{"formula": "Tl₃H₂F", "sg": "I4/mmm", "case": "lattice fixed to that of K₃H₂F", "xc": "HSE06", "density of states within about 0.2 eV of the Fermi level [states/eV per atom]": 0.097}
{"formula": "ZrSi5N8", "sg": "F-43m", "xc": "PBE0", "transverse speed of sound in a polycrystal [km/s]": 5.711, "elastic Debye temperature [K]": 908.0}
{"formula": "Cd2Hg3STe4", "sg": "Cm", "case": "-1.6% uniaxial strain along [010]", "xc": "HSE06", "calculated band gap [eV]": 0.32}
{"formula": "Ta₉Sn₂Pb", "sg": "C2/m", "xc": "SOGGA", "volume [Å³/atom]": 18.2}
{"formula": "V₂CuS₄", "sg": "Imm2", "xc": "r²SCAN", "remark": "without LO-TO splitting", "highest zone-center phonon frequency [cm-1]": 500}
{"formula": "Sn₂SiGe₃", "sg": "P3m1", "xc": "PBEsol", "formation energy [eV/atom]": 0.08}
{"formula": "TeSe₂", "sg": "R3̄m", "case": "+1% [11̄00] uniaxial strain", "xc": "HSE06+D3", "calculated band gap [eV]": 0.44}
{"formula": "LaMn2Ga2", "sg": "I4/mmm", "xc": "PBEsol", "remark": "not the ground state", "formation energy [eV/atom]": -0.19}